Computed values

- adsorbed nickel cluster of 5 atoms on single-layer MoTe2: r2SCAN+rVV10 (remark: this method missed its lab check; reactions weren't searched for, so a lower one may exist) energy of the surface-bond-breaking configuration relative to the lowest-energy intact configuration -3.55 eV
- a 3-atom Co cluster on hydroxylated monoclinic HfO2(-111), with 2.3 terminal OH and 2.3 bridging OH per nm²: r2SCAN+rVV10 (remark: this method missed its lab check; reactions weren't searched for, so a lower one may exist) energy of the surface-bond-breaking configuration relative to the lowest-energy intact configuration -0.60 eV
- Pd2 supported on trimethylsilylated α-cristobalite SiO2(101) with OSiMe3 and OH surface densities of 2.4 and 2.4 nm⁻², respectively: r2SCAN+rVV10 (remark: this method missed its lab check; reactions weren't searched for, so a lower one may exist) energy of the surface-bond-breaking configuration relative to the lowest-energy intact configuration -0.21 eV
- cluster of 5 palladium atoms on an octahedrally coordinated (1T) SnS2 monolayer: r2SCAN+rVV10 (remark: this method missed its lab check; reactions weren't searched for, so a lower one may exist) energy of the surface-bond-breaking configuration relative to the lowest-energy intact configuration -1.72 eV
- Mg_4 on clean InP(110): r2SCAN+rVV10 (remark: this method missed its lab check; reactions weren't searched for, so a lower one may exist) energy of the surface-bond-breaking configuration relative to the lowest-energy intact configuration -1.53 eV
- W_6 cluster on the clean m-ZrO2(-111) surface: r2SCAN+rVV10 (remark: this method missed its lab check; reactions weren't searched for, so a lower one may exist) energy of the surface-bond-breaking configuration relative to the lowest-energy intact configuration -0.12 eV
- a 2-atom Nb cluster on bare cubic TaN(100), distorted: DFT-PBEsol (remark: a soft, vacancy-free slab, unlike the real crystal; the same calculation in r2SCAN+rVV10 missed its lab check; reactions weren't searched for, so a lower one may exist) energy of the surface-bond-breaking configuration relative to the lowest-energy intact configuration -0.05 eV
- a 3-atom Mo cluster on bare monoclinic WO3(001): r2SCAN+rVV10 (remark: this method missed its lab check; reactions weren't searched for, so a lower one may exist) energy of the surface-bond-breaking configuration relative to the lowest-energy intact configuration -0.58 eV